Simulation summary

LuAlB₂O₆ in #148, N-for-O substitution (N(O)), 1 out of 24; hybrid DFT (HSE06); a-axis length 4.674 Å; c-axis length 15.15 Å; avg. dopant–NN distance 1.437 Å; change in average atomic volume 0.644 %